DFT results

| compound | symmetry | theory | result |
|---|---|---|---|
| orthorhombic CeVSb<sub>3</sub> | Pbcm, no. 57 | r2SCAN+rVV10 | 5s-projected electron count per Sb site in the occupied bands 1.6; occupied Sb 5s band center relative to the Fermi level -9.38 eV; 5p-projected electron count per Sb site in the occupied bands 3.4; occupied Sb 5p band center relative to the Fermi level -2.81 eV |
| CaPd2Al5 | Immm | r2SCAN | 4d-projected electron count per Pd site in the occupied bands 9.4; occupied Pd 4d band center relative to the Fermi level -4.23 eV; 3p-projected electron count per Al site in the occupied bands 2.3; occupied Al 3p band center relative to the Fermi level -3.35 eV |
| tetragonal TiNbNi<sub>2</sub> | P4/mmm, no. 123 | r2SCAN | 3d-projected electron count per Ti site in the occupied bands 3.0; occupied Ti 3d band center relative to the Fermi level -2.72 eV; 4d-projected electron count per Nb site in the occupied bands 4.3; occupied Nb 4d band center relative to the Fermi level -2.26 eV; 3d-projected electron count per Ni site in the occupied bands 8.8; occupied Ni 3d band center relative to the Fermi level -2.58 eV |
| tetragonal AgZnSn | I4/mmm, no. 139 | r2SCAN | 4d-projected electron count per Ag site in the occupied bands 9.8; occupied Ag 4d band center relative to the Fermi level -5.31 eV; 3d-projected electron count per Zn site in the occupied bands 10; occupied Zn 3d band center relative to the Fermi level -7.95 eV; 5s-projected electron count per Sn site in the occupied bands 1.6; occupied Sn 5s band center relative to the Fermi level -6.92 eV |
| ZnP4O11 | P21/c | r2SCAN | 3d-projected electron count per Zn site in the occupied bands 10; barycentre of the filled part of the Zn 3d band referenced to the valence band edge E<sub>v</sub> -2.76 eV; 3p-projected electron count per P site in the occupied bands 1.1; barycentre of the filled part of the P 3p band referenced to the valence band edge E<sub>v</sub> -6.00 eV; 2p-projected electron count per O site in the occupied bands 4.9; barycentre of the filled part of the O 2p band referenced to the valence band edge E<sub>v</sub> -3.18 eV |
| tetragonal YNiRu<sub>2</sub>B | P4/mmm, no. 123 | r2SCAN | 2p-projected electron count per B site in the occupied bands 2.5; occupied B 2p band center relative to the Fermi level -4.06 eV |
| orthorhombic Ni<sub>5</sub>PdGa<sub>2</sub> | Pbam, no. 55 | r2SCAN | 4p-projected electron count per Ga site in the occupied bands 2.4; occupied Ga 4p band center relative to the Fermi level -4.27 eV |
| triclinic C<sub>10</sub>H<sub>9</sub>Cl<sub>2</sub>NO<sub>3</sub> | P-1, no. 2 | r2SCAN+rVV10 | 2p-projected electron count per N site in the occupied bands 3.7; barycentre of the filled part of the N 2p band referenced to the valence band edge E<sub>v</sub> -5.50 eV; 3p-projected electron count per Cl site in the occupied bands 5.1; barycentre of the filled part of the Cl 3p band referenced to the valence band edge E<sub>v</sub> -3.04 eV |